First-principles data

## Mo(110), with half a layer of O in threefold hollows (2×1), surface Mo atom (bonded to O and 10 Mo, and to S of the adsorbate; 1.1 Å below the adsorbate-free surface's top heavy atom) beside intact adsorbed H2S, coverage 0.89 per nm²
PBEsol ΔSCF on r²SCAN+rVV10 geometries results
remark: at best metastable, as a reacted form is lower
Mo 3d5/2 XPS peak position on a Fermi-referenced binding-energy scale calibrated with one measured line: 228.03 eV
E$_B$(Mo 3d5/2) − E$_B$(substrate Mo 3d5/2): 0.13 eV